Simulation summary

Task: estimate the r²SCAN result for SrCa2Si3O9 in P-1.
Answer: stiffness matrix element C45 -1.5 GPa, stiffness matrix element C46 -6.4 GPa and stiffness matrix element C56 -4.7 GPa

Q: What does r2SCAN+rVV10 give for C5H11CuN3O3 in P-1?
A: The effective mass of electrons at an angle of 19° to [1−10] is 46 m₀.

Q: What does r2SCAN+U+rVV10 give for Cl10Cs3OW2 in I4/mmm?
A: The average Bader volume of Cs is 36.0 Å3, the average Bader volume of W is 12.0 Å3, the average Bader volume of O is 13.9 Å3 and the average Bader volume of Cl is 31.3 Å3.

Task: estimate the r²SCAN result for Ga3NiSc in Pnma.
Answer: volume per atom 15.8 Å3/atom

Q: What does r²SCAN give for Ag3FO in C2/m?
A: The interband threshold energy Eib is 0.54 eV, the solar absorptance of an opaque sample is 73 %, the luminous transmittance of a 10 nm thick film is 60 %, the spectral width of the hyperbolic regime is 0.00 eV and the interband ε2 averaged over 800–2500 nm is 2.4.

Task: estimate the r²SCAN result for Mg2Hf2Rh3 in R-3m.
Answer: ρλ along the worst axis 22.8 ×10⁻¹⁶ Ω m²

Task: estimate the r2SCAN+rVV10 result for Gd(NO3)3 in P21/c.
Answer: formation enthalpy -1.07 eV/atom

Task: estimate the HSE result for KNa5P2 in Immm.
Answer: computed E_gap 0.50 eV

Q: What does r2SCAN shifted to the HSE06 gap give for At2Ca7H12 in P-6?
A: The energy at which direct absorption first reaches 1 per micrometre is 4.39 eV, the computed onset–gap separation (E_onset − E_gap) is 0.63 eV, the energy at which direct absorption first reaches 10 per micrometre is 4.60 eV, the α_dir(589 nm) is 0.00 per μm and the ideal PCE at 0.5 μm absorber thickness (direct transitions only) is 0.0 %.

Q: What does r²SCAN give for Cu3Ga4La2Ru in P-4m2?
A: The unscreened intraband plasma energy is 3.79 eV, the lowest bare plasma energy over all polarisations is 2.54 eV, the lowest plasmon energy is 13.50 eV, the plasmonic FOM (−Re ε/Im ε) at 633 nm is 0.46, the solar absorptance of an opaque sample is 37 % and the luminous transmittance of a 10 nm thick film is 28 %.

Q: What does r²SCAN give for Cs3VO(CO3)(O2)2 in Cm?
A: The B0 is 26 GPa.

Q: What does r2SCAN+U give for CoLa2O6Rh in C2/m?
A: The 5d-projected local density of states at the Fermi level per eV per lanthanum atom is 0.012, the 4f-projected local density of states at the Fermi level per eV per lanthanum atom is 0.004, the 3d-projected local density of states at the Fermi level per eV per cobalt atom is 0.073, the 4d-projected local density of states at the Fermi level per eV per rhodium atom is 0.36 and the 2p-projected local density of states at the Fermi level per eV per oxygen atom is 0.044.

Task: estimate the r²SCAN result for GaMg in P4/mmm.
Answer: wavelength of the dip in R(λ) 520 nm and R_min at the reflectivity dip 65 %

Task: estimate the r²SCAN result for AgAlAuY in F-43m.
Answer: rigidity modulus 14.0 GPa, modulus of elasticity in tension 40.3 GPa, lateral contraction ratio ν 0.43, mass per unit volume 8.94 g cm⁻³, bulk modulus −V(∂P/∂V) 102 GPa and elastic anisotropy (universal index) 0.14

Task: estimate the r²SCAN result for VSb2 in I4/mcm.
Answer: interband ε2 averaged over 800–2500 nm 34

Task: estimate the r²SCAN result for LuPt2Th in Amm2.
Answer: reflectance at 450 nm 43 %, reflectance at 550 nm 39 %, reflectance at 633 nm 47 % and reflectance at 650 nm 50 %

Q: What does r2SCAN+U+rVV10 give for I6Mn2Ni in C2/m?
A: The principal EFG component Vzz at the Ni site is 0.23 ×10²¹ V/m², the EFG asymmetry (Ni) is 0.69, the size of the Ni NMR quadrupolar coupling CQ is 0.911 MHz, the highest ν_NQR(Ni) is 0.490 MHz, the principal EFG component Vzz at the Mn site is -0.25 ×10²¹ V/m² and the EFG asymmetry (Mn) is 0.15.

Task: estimate the r²SCAN result for CaRuIrSi2 in I-4m2.
Answer: density of states at the Fermi level with spin-orbit coupling 0.50 per eV per atom and atomisation energy per atom including spin-orbit effects 5.69 eV/atom

Task: estimate the r2SCAN+U+rVV10 result for CoF3O in C2/m.
Answer: rigidity modulus 13.9 GPa, modulus of elasticity in tension 38.0 GPa, lateral contraction ratio ν 0.36, mass per unit volume 3.75 g cm⁻³, bulk modulus −V(∂P/∂V) 30.9 GPa and elastic anisotropy (universal index) 19

Q: What does r2SCAN+rVV10 shifted to the HSE06 gap give for C21H15NS in P-1?
A: The index of refraction at 589 nm for light polarized 27° from the c-axis is 1.69, the refractive index at 589 nm in a direction 33° from the a axis is 2.18 and the 589 nm refractive index along an indicatrix axis inclined at 47° to b is 2.35.

Task: estimate the r²SCAN result for AcAg2Zn3 in P6/mmm.
Answer: principal EFG component Vzz at the Ac site 9.79 ×10²¹ V/m², EFG asymmetry (Ac) 0.00, principal EFG component Vzz at the Ag site -7.68 ×10²¹ V/m², EFG asymmetry (Ag) 0.00, principal EFG component Vzz at the Zn site -2.97 ×10²¹ V/m² and EFG asymmetry (Zn) 0.24

Q: What does r²SCAN give for Ca2Ir4GaSi3 in P-4m2?
A: The computed E_gap is 0.00 eV.

Q: What does r²SCAN give for NaTmS2 in R-3m?
A: The occupation n_5d per Tm atom is 1.8, the occupation n_3p per S atom is 4.9 and the occupied S 3p band center relative to the valence band maximum is -1.65 eV.

Task: estimate the r²SCAN result for AsCoP in P21/c.
Answer: volume per atom 14.1 Å3/atom

Task: estimate the r²SCAN result for Ag3Sn5P6 in I-43m.
Answer: occupation n_4d per Ag atom 9.8, occupied Ag 4d band center relative to the valence band maximum -4.32 eV, occupation n_5s per Sn atom 1.4, occupied Sn 5s band center relative to the valence band maximum -7.57 eV, occupation n_5p per Sn atom 2.2 and occupation n_3p per P atom 3.7

Task: estimate the r²SCAN result for MoN4Zn3 in Pmn21.
Answer: stiffness matrix element C11 252 GPa, stiffness matrix element C12 123 GPa, stiffness matrix element C13 106 GPa, stiffness matrix element C22 249 GPa, stiffness matrix element C23 106 GPa and stiffness matrix element C33 273 GPa

Q: What does r2SCAN+rVV10 give for Ba3Sb4Sn2 in C2/m?
A: The mean Bader charge on barium atoms is 1.29 e, the mean Bader charge on tin atoms is 0.15 e and the mean Bader charge on antimony atoms is -1.05 e.

Task: estimate the r²SCAN result for Ni5V4 in I4/mmm.
Answer: interband part of Im ε(ω) at a photon energy of 0.5 eV 95, interband part of Im ε(ω) at a photon energy of 0.75 eV 57, interband part of Im ε(ω) at a photon energy of 1 eV 47, interband part of Im ε(ω) at a photon energy of 1.25 eV 47, interband part of Im ε(ω) at a photon energy of 1.5 eV 41 and interband part of Im ε(ω) at a photon energy of 2 eV 40

Task: estimate the r²SCAN result for Ba2F5 in Ibam.
Answer: formation enthalpy -3.57 eV/atom

Q: What does r²SCAN give for CaNi4Sn12 in Im-3?
A: The volume per atom is 22.8 Å3/atom.

Q: What does r2SCAN+U give for Fe5O24P6V in P1?
A: The electron density-of-states effective mass is 26 m₀, the 300 K effective density of conduction-band states NC is 3.3e+21 per cm³, the energy difference from the first conduction band to the next with the same spin is 0.00 eV, the energy of the opposite-spin conduction band minimum above the CBM is 0.21 eV, the hole density-of-states effective mass is 15 m₀ and the hole effective density of states (Nv) at 300 K is 1.4e+21 per cm³.

Task: estimate the r²SCAN result for BaGeO5Sn in C2/c.
Answer: mean Bader charge on barium atoms 1.63 e, mean Bader charge on tin atoms 2.62 e, mean Bader charge on germanium atoms 2.44 e and mean Bader charge on oxygen atoms -1.34 e